{"compound": "film of cubic Ir(100) on orthorhombic LaScO₃(100)", "method": "r2SCAN+rVV10", "remark": "this method failed a lab check: work of separation", "work of separation [J/m²]": 2.13}